Na5InSe2S2 in P21 by PBEsol -> mh* (harmonic average over directions) 0.559 m_0, excess enthalpy over a mechanical mixture of P21/m Na5InS4 and P21/m Na5InSe4 1.739 meV atom⁻¹
SnPbGe2Se3S in Cm by GLLB-SC -> mh* (harmonic average over directions) 0.795 m_0
ordered Mo0.5W0.5S3 in P4cc by TPSS -> mh* (harmonic average over directions) 1.510 m_0
Cd6SeS5 in Cm by r2SCAN -> mh* (harmonic average over directions) 0.332 m_0, highest Γ-point phonon frequency of the simulation cell 290.6 cm⁻¹, excess enthalpy over a mechanical mixture of F-43m CdSe and F-43m CdS 2.446 meV atom⁻¹
Cu2Bi2Al2S3Cl8 in P63/m by vdW-DF-C09 -> mh* (harmonic average over directions) 0.466 m_0
InAlO3 in R3c by rev-vdW-DF2 (remark: doubtful) -> mh* (harmonic average over directions) 2.869 m_0
NaLiCo2O4 in C2/m by PBE (remark: doubtful) -> mh* (harmonic average over directions) 4.445 m_0
ordered SnSe1.25S0.75 in Cm, two-dimensional crystal, 3-layer slab by r2SCAN+D3(BJ) (remark: doubtful) -> mh* (harmonic average over directions) 0.426 m_0
Li4Ag4S3O in Imm2 by PBEsol -> mh* (harmonic average over directions) 1.216 m_0
2H-WSSe by rev-vdW-DF2 -> mh* (harmonic average over directions) 0.775 m_0
KNaBiNbO6 in F-43m by PBEsol (remark: doubtful) -> mh* (harmonic average over directions) 1.474 m_0
ordered Sn0.5Si0.5O2 in C2221 by r2SCAN (remark: doubtful) -> mh* (harmonic average over directions) 3.926 m_0